Computed values

When the etch step *Hf + *NH2 + HF(g) → *Hf-F + NH3(g) (HF turning NH2 into NH3) on aminated monoclinic HfO$_2$(001) with 3.8 nm⁻² of bridging NH$_2$ and 3.8 nm⁻² of bridging OH (1.06 nm^2 surface supercell) is calculated with HSE06-D3(BJ)//r2SCAN+rVV10 (remark: not checked against measurements; the surface is metastable, as it has a lower form), the adsorption energy before reaction (negative if bound) is -0.33 eV, the reaction energy (from the separated reactants to the separated products) is -0.21 eV, the reaction energy (from the separated reactants to the separated products, at the best site found) is -0.94 eV and the reaction energy (from the separated reactants to the adsorbed products, before desorption) is -1.37 eV.
When the etch step (*Ge)2(*SiH)GeH + CF3(g) → (*Ge)2(*SiH)Ge• + CHF3(g) (CF3• taking H) on Si$_{0.5}$Ge$_{0.5}$(100)-(2×1) with its dimer atoms each bearing one H (1.22 nm^2 surface supercell) is calculated with HSE06-D3(BJ)//r2SCAN+rVV10 (remark: not checked against measurements; one random arrangement of the alloy), the adsorption energy before reaction (negative if bound) is -0.15 eV, the reaction energy (from the separated reactants to the separated products) is -1.54 eV, the reaction energy (from the separated reactants to the adsorbed products, before desorption) is -1.71 eV and the desorption energy of the gaseous product is 0.17 eV.
When the etch step (*O)SiCl3 + HF(g) → *OH + SiCl3F(g) (HF breaking the last Si-O back bond; once the site has reacted with 1 HCl) on hydroxylated α-quartz SiO$_2$(0001) (9.7 geminal silanols/nm²) (supercell cross-section 1.44 nm²) is calculated with HSE06-D3(BJ)//r2SCAN+rVV10 with a ωB97M-V cluster correction (remark: not checked against measurements), the adsorption energy before reaction (negative if bound) is -0.41 eV, the reaction energy (from the separated reactants to the separated products) is -0.41 eV, the reaction energy (from the separated reactants to the adsorbed products, before desorption) is -0.90 eV and the desorption energy of the gaseous product is 0.49 eV.
When the reaction H2(g) + Cl* → H* + HCl(g) (exchange with a surface group; the two bonds swap partners) at a surface Si atom on Cl-terminated Si(001)-(2×1) under −3.0% in-plane strain (periodic surface cell, 2.22 nm²) is calculated with ωB97M-V//r2SCAN+rVV10 (remark: not checked against measurements), the adsorption energy before reaction (negative if bound) is -0.04 eV, the reaction energy (from the separated reactants to the separated products) is 0.70 eV, the reaction energy (from the separated reactants to the adsorbed products, before desorption) is 0.54 eV and the desorption energy of the gaseous product is 0.16 eV.